OFR2 predicts that a neutral Mg-on-Rh antisite (MgRh) in CaMg4Rh (Pmma, #51) (24-site supercell, all Δμ = 0 relative to the elemental phases) (remark: doubtful: it includes the strain energy of another functional's geometry) has a defect formation enthalpy ΔH_f of 1.87 eV.

DFT (LDA) gives a (10-10)-oriented Ti6CuTe2 surface (P-62m, #189) (12.2 Å thick film) an average DOS within approximately ±0.2 eV of the Fermi level of 1.454 states/eV per atom.

DFT-HSE06 predicts that RbLi2AsCl6 (R-3, #148) has an electron effective mass of 1.09 m0.

HISS predicts that a (1 0 0)-oriented NaAg2AsO4 surface (I-42m, #121) (4.9 Å thick film) (remark: doubtful: it includes the strain energy of another functional's geometry) has a γ_surf of 0.61 J/m^2.

DFT-r2SCAN predicts that a (0 0 1)-oriented ordered PbSe0.75Te0.25 surface (P2_1/m, #11) (10.1 Å thick film) has an ionisation energy of 4.96 eV.

DFT (LDA) predicts that the (100) surface of CdHg2Zn2Te5 (I-4m2) (6.7 Å film) has an ionisation energy of 5.14 eV.

GAM predicts that a neutral Li interstitial in HMnNiO3 (Cmc21) (24-atom cell) (remark: doubtful) has a total spin moment per cell of 0.046 μ_B and a largest atomic spin magnetic moment of 4.007 μ_B.

PET-OMat-S (machine-learned potential) gives tetragonal CePdAl3 a formation energy of -0.66 eV atom⁻¹.

DFT-r2SCAN predicts that the (100) surface of Cu2InAlTe4 (I-42m) (9.1 Å film) has an electron affinity (EA) of 4.07 eV.

DFT-HSE06 gives ordered Cs0.75K0.25AcCl4 (R-3m, #166) a formation energy of -2.45 eV atom⁻¹.

MS-PBEl gives a (10-10)-oriented Mg6PtAg2 surface (P-3m1, #164) (12.2 Å thick film) (remark: doubtful) an average DOS within approximately ±0.2 eV of the Fermi level of 0.307 states/eV per atom.

PET-OMAD-S (machine-learned potential) gives Sr4AsPClBr (P2/m, #10) a Hill-averaged shear modulus G_H of 18.97 GPa, an aggregate Young's modulus Y (VRH) of 47.00 GPa, an ω_max(Γ) of the simulation cell of 237.5 1/cm, a mixing enthalpy with respect to P2/m Sr4P2ClBr and P2/m Sr4As2ClBr of -0.609 meV per atom, a Poisson's ratio (Hill) of 0.239 and a polycrystalline longitudinal sound velocity of 3.766 km s⁻¹.

DFT-HSE06 gives a neutral Pb-on-Se antisite in Pb2SeTe (P4/nmm) (32-atom cell) (remark: doubtful) a total spin moment per cell of 2 μ_B and a largest atomic spin magnetic moment of 0.551 μ_B.

DFT-r2SCAN predicts that the (11-20) surface of BaScIrO6 (P312) (8.0 Å film) has a work function Φ of 6.08 eV.

PET-OMAD-S (machine-learned potential) predicts that ordered Nb3Te0.5Se0.5 (Pm-3, #200) has an atomic volume of 17.3 Å³ per atom.

DFT-PBEsol predicts that a (1 0 0)-oriented PbSnO3 surface (C2/m, #12) (6.3 Å thick film) has an electron affinity (EA) of 4.16 eV.